Within HSE06+D3(BJ), TiBrI2 [Ama2] (+3% uniaxial strain along [010], other dimensions held) is found to have a magnetization M of 0.25 μB/atom.

Ag2InNiF8 [P2/m] was studied in LDA, where its magnetization M equals 0.11 μB/atom.